Calculated properties

Ti6ZnTe2 (P-62m); r²SCAN; unscreened plasma energy of free electrons: 1.55 eV; least unscreened plasma energy over polarisations: 1.33 eV; lowest plasmon: 17.60 eV; plasmonic quality −ε1/ε2 at 633 nm: 0.01; sunlight absorbed by an opaque piece: 43 %; daylight through a 10 nm film: 25 %
Sc3AsTe (P21/m); r²SCAN; nearest neighbours (Sc–As): 2.69 Å; nearest neighbours (Sc–Te): 2.99 Å